crystal & space group & method & theoretical maximum solar cell efficiency for a film 100 nm thick [%] & birefringence value (Δn) at λ = 589 nm & n(589 nm) & computed optical absorption edge minus bandgap [eV] \\
\hline
Cu2MoTe4 & I-42m & an independent-particle absorption spectrum (r2SCAN+rVV10, shifted to HSE06's gap) & 15.9 & 0.122 & 4.04 & 0.24 \\